With rVV10, we obtain for C2I4O2Pt2 (C2/c) (at 1 GPa) a direction-averaged hole mass mh (harmonic mean) of 1.682 m₀.

With r2SCAN+rVV10, we obtain for C18H18Cl2N2O2 (P-1) (under biaxial strain of -1% in the (010) plane) a direction-averaged hole mass mh (harmonic mean) of 2.918 m₀, a total energy per atom referenced to zero strain of 0.111 meV/atom and an average in-plane stress (tensile positive) of -0.236 GPa.

With MN15-L, we obtain for ZrSi3C4 (Amm2) a direction-averaged hole mass mh (harmonic mean) of 1.244 m₀.

Calculations on AlSiO3 (P-31m) (uniaxially strained by +1% along [1-100]) with DFT (PBEsol) yield a direction-averaged hole mass mh (harmonic mean) of 0.814 m₀, a total energy per atom referenced to zero strain of 1.019 meV/atom and an applied uniaxial stress (σ > 0 for tension) of 3.002 GPa.

Calculations on PoBiBr (P3m1) with rev-vdW-DF2 yield a direction-averaged hole mass mh (harmonic mean) of 0.654 m₀, a modulus of rigidity (Hill average) of 13.22 GPa, an E_VRH of 33.75 GPa, a single-crystal elastic constant C11 of 50.77 GPa and a single-crystal elastic constant C12 of 15.31 GPa.

With PBEsol+D3(BJ), we obtain for Ba2OHI (P-1) (P-1 order with 57% unlike pairs) a direction-averaged hole mass mh (harmonic mean) of 2.977 m₀.

With DFT (PBEsol), we obtain for SnGeSTe (Pm) a direction-averaged hole mass mh (harmonic mean) of 0.268 m₀.

With r2SCAN meta-GGA, we obtain for Rb3NaAu2Sb2 (Pm) (remark: doubtful) a direction-averaged hole mass mh (harmonic mean) of 1.409 m₀.

Calculations on YTaO4 (P-4m2) with r2SCAN meta-GGA (remark: doubtful) yield a direction-averaged hole mass mh (harmonic mean) of 1.380 m₀.

Calculations on AuTaBr6 (R-3) (under 4 GPa pressure) with mTASK (remark: doubtful) yield a direction-averaged hole mass mh (harmonic mean) of 0.623 m₀.

With revTPSS, we obtain for Mo4SSe3Te4 (Cm) a direction-averaged hole mass mh (harmonic mean) of 1.704 m₀.

With LAK, we obtain for ZnAl2O4 spinel (Fd-3m) (+1% uniaxial strain along [110]) (remark: doubtful) a direction-averaged hole mass mh (harmonic mean) of 1.005 m₀.

Calculations on willemite-II Si3N4 (I-43d) (+1.5% biaxial strain in the (001) plane) with DFT (PBEsol) (remark: doubtful) yield a direction-averaged hole mass mh (harmonic mean) of 1.326 m₀.

With r2SCAN meta-GGA, we obtain for In5Ga3P4As4 (R3m) a direction-averaged hole mass mh (harmonic mean) of 0.135 m₀.

Calculations on Rb2PdH6 (Fm-3m) (+1% biaxial strain in the (001) plane) with vdW-DF-C09 (remark: doubtful) yield a direction-averaged hole mass mh (harmonic mean) of 2.696 m₀.

With HSE06 hybrid DFT, we obtain for LuBiC3N6 (R3) (+2% biaxial strain in the (0001) plane, other dimensions held) (remark: doubtful) a direction-averaged hole mass mh (harmonic mean) of 2.083 m₀.